DFT results

Cd3Mn3Se4Te2 (P3m1, #156) was studied in MACE-MPA-0 (machine-learned potential) (remark: not the ground state), where its frequency of the lowest Γ-point optical mode (negative values denote imaginary frequencies) equals 21.27 cm⁻¹.

Within SevenNet-l3i5 (machine-learned potential), PbSc2RuO6 (R3, #146) is found to have a frequency of the lowest Γ-point optical mode (negative values denote imaginary frequencies) of 84.09 cm⁻¹.

Within PBEsol, SrPt3P (P4mm, #99) is found to have a frequency of the lowest Γ-point optical mode (negative values denote imaginary frequencies) of 82.49 cm⁻¹, a ρ_ab (phonon-limited, 300 K) of 44.85 μΩ cm, a phonon-limited electrical resistivity ρ_c at room temperature of 22.45 μΩ cm, a λ of 0.906 and an average distance an electron travels between collisions at room temperature of 5.008 nm.

hexagonal titanium diboride (+2.4% biaxial strain in the (10-10) plane) was studied in HSEsol, where its frequency of the lowest Γ-point optical mode (negative values denote imaginary frequencies) equals 500.6 cm⁻¹.

ZrNbZn (I4mm, #107) was studied in PBEsol, where its frequency of the lowest Γ-point optical mode (negative values denote imaginary frequencies) equals 118.0 cm⁻¹.

Cu2In2Sn (P-3m1, #164) was studied in PBEsol, where its frequency of the lowest Γ-point optical mode (negative values denote imaginary frequencies) equals 60.30 cm⁻¹.

Within MACE-MPA-0 (machine-learned potential), Co2PdSn4 (R-3m, #166) (+0.75% biaxial strain in the (0001) plane) is found to have a frequency of the lowest Γ-point optical mode (negative values denote imaginary frequencies) of 78.57 cm⁻¹.

silicon carbide (SiC) (Imm2, #44) was studied in PET-MAD-S 1.6 (machine-learned potential), where its frequency of the lowest Γ-point optical mode (negative values denote imaginary frequencies) equals 284.0 cm⁻¹.